GGA-PBEsol predicts that HfTiO4 [C2] (+2% biaxial strain in the (001) plane) has an E_strain of 6.701 meV/atom and a half-trace of the in-plane stress tensor (compression negative) of 4.391 GPa.